Calculated properties

Crystal	Symmetry	System	Method	Remark	Computed bandgap [eV]
ScHfAu4	C2/m	-	HSE12s	-	0.00
MgYbGa4	P-6m2	-	HSE12s	-	0.00
WRh	-	(110) film, about 8 Å thick ({100} on the underlying cubic axes), with Co for the outermost Rh	r2SCAN	-	0.00
Ba2ScO4 (100)	I4/mmm	t_film = 6.2 Å	WC	-	0.00
TlCdBr3	Pnma	(001) surface, 15.2 Å film	PBEsol	-	2.67
MnAs2F12	P-1	-	HSE06	-	5.13
V6Au (10-10)	R-3	t_film = 16.1 Å	r2SCAN	-	0.00
Ta4Mn (110)	I4/m	t_film = 5.1 Å	MGGAC	-	0.00
ZnAlAsSe (11-20)	R3m	t_film = 6.0 Å	HSE06	-	1.77
PuPt (001)	Cmcm	t_film = 17.0 Å	LDA	-	0.00
Sr2Ni3	Immm	(100) surface, 6.3 Å film	PBEsol	-	0.00
MgScGa (10-10)	P63/mmc	t_film = 16.4 Å	HSE06	-	0.00
YSiO (11-20)	R-3m	t_film = 5.6 Å	rev-vdW-DF2	-	0.00
Ti6Ru5Ir (001)	Immm	t_film = 19.4 Å	r2SCAN+SOC	-	0.00
HfAu2Zn (110)	Fm-3m	t_film = 6.9 Å	r2SCAN	-	0.00
SrCaMg8Ge6	I4/mmm	-	TM	doubtful: the cell isn't fully relaxed	0.00